DFT (r2SCAN) run on hexagonal diamond silicon, (10-11)-oriented surface finished: surface energy per unit area = 1.58 J m-2 [measured: Si (Fd-3m): surface energy 1.24 J/m² (single crystal, solid-vapour)]
DFT (r2SCAN) run on Ni2Si3 in P63/mmc, (20-25)-oriented surface, no spin finished: surface energy per unit area = 1.72 J m-2
DFT (r2SCAN) run on NiAs-type ScTe in P63/mmc finished: fully quasi-harmonic mean linear thermal expansivity at room temperature computed with r2SCAN = 13.5 ×10⁻⁶ K⁻¹, fraction of the positive contribution to thermal expansion canceled by modes with negative Grüneisen parameters at room temperature (r2SCAN) = 1 %
DFT (r2SCAN) run on CuAlSeS in Cc, (11-1)-oriented surface finished: surface energy per unit area = 0.52 J m-2
r2SCAN+rVV10 run on SrTl2 in P63/mmc, (0001) surface finished: surface energy per unit area = 0.76 J m-2
DFT (r2SCAN) run on SrMgCl4 in I41/a, (110)-oriented surface finished: surface energy per unit area = 0.31 J m-2
DFT (r2SCAN) run on Y3Pt4Ge6 in P21/m, (10-1)-oriented surface finished: surface energy per unit area = 1.18 J m-2
DFT (r2SCAN) run on ordered Mg0.25Zn0.75Se in I-42m, (102)-oriented surface finished: ionization energy = 6.11 eV
DFT (r2SCAN) run on Sc3Au4Ga7 in C2/m finished: magnetic moment per atom = 0.00 μB per atom
r2SCAN+rVV10 run on Cs2HgAsBr6 in Fm-3m finished: V/N = 33.8 Å^3/atom
DFT (r2SCAN) run on BaMgCoN2 in C2/m finished: magnetic moment per atom = 0.00 μB per atom
DFT (r2SCAN) run on ScCuGe in P-62m, (20-21)-oriented surface finished: workfunction = 4.05 eV
hybrid DFT (HSE06) run on AgCdInS3 in Cm finished: calculated smallest direct gap = 1.25 eV, ρ = 4.76 g cm⁻³, signed distance to the hull of all other phases (positive above) = 16 meV atom⁻¹
hybrid DFT (HSE06) run on CsDyO2 in P63/mmc (remark: 4f levels left out) finished: calculated smallest direct gap = 4.43 eV
DFT (r2SCAN) run on Cr2TeO6 in P42/mnm finished: pressure derivative of the highest zone-centre vibrational frequency = 5.26 cm⁻¹ per GPa, Gruneisen parameter of the highest-frequency Gamma-point phonon = 1.50, pressure slope dν/dP of the highest-wavenumber Raman band = 5.26 cm⁻¹ per GPa, γ_min for Γ-point modes with ω > 50 cm⁻¹ = -5.30, bulk modulus under hydrostatic pressure = 222 GPa, maximum zone-center phonon frequency without the nonanalytic correction = 779 cm⁻¹
hybrid DFT (HSE06) run on SrGd2O4 in Pnma (remark: without scattering by spins) finished: a-axis lattice thermal conductivity at room temperature (BTE, HSE06) = 1.82 W/mK, bb component of the lattice thermal conductivity tensor at room temperature (BTE with HSE06 force constants) = 4.05 W/mK, κL,c (300 K, BTE, HSE06) = 1.66 W/mK, isotopically pure mean κL at room temperature (HSE06, BTE) = 2.52 W/mK, BTE-calculated κ_latt in the direction of easiest heat flow at room temperature (DFT-HSE06) = 4.05 W/mK
DFT (r2SCAN) run on Sc2Zr2O7 in Fd-3m finished: ρ = 4.81 g cm⁻³, signed distance to the hull of all other phases (positive above) = 259 meV atom⁻¹, cohesive energy = 7.11 eV/atom
r2SCAN+rVV10 run on YBiTe in Pnma, (102) surface (remark: may be polar) finished: surface energy per unit area = 0.66 J m-2
DFT (r2SCAN) run on ordered PtSe0.5S0.5 in P-4m2 finished: lattice thermal conductivity along the a axis at room temperature from the Boltzmann transport equation with r2SCAN = 51.55 W/mK, lattice thermal cond. κ_latt ∥ b (T = 300 K, r2SCAN, Boltzmann eq.) = 51.55 W/mK, c-axis κ_lat at room temperature from first-principles Boltzmann transport (r²SCAN) = 43.54 W/mK, cutoff MFP giving half of the total lattice thermal conductivity at room temperature by the BTE with the r2SCAN meta-GGA = 225.0 nm, directionally averaged lattice thermal conductivity κl at room temperature for a monoisotopic composition (Peierls–Boltzmann equation, r2SCAN) = 49.90 W/mK, four-phonon contribution to the total scattering rate of heat-carrying phonons at room temperature (r2SCAN) = 8.8 %
DFT (r2SCAN) run on NdCu4Hg in F-43m finished: V/N = 15.9 Å^3/atom
r2SCAN+rVV10 run on Ti4C3S in P63/mmc finished: V/N = 11.2 Å^3/atom
r2SCAN0 run on Sr2Al6O11 in Pnnm (remark: without LO-TO splitting) finished: highest-frequency Γ mode without LO–TO splitting = 993 cm⁻¹
r2SCAN+rVV10 run on InSnS3 in P-31m finished: vdW-corrected r2SCAN phonon thermal conductivity κph in the direction of best heat conduction at room temperature = 5.7 W/mK
DFT (r2SCAN) run on Hg2SiO4 in Pnma, gap: HSE06, wavelength: 589, thickness: 500 finished: calculated Kane energy at the minimum direct band gap = 0.00 eV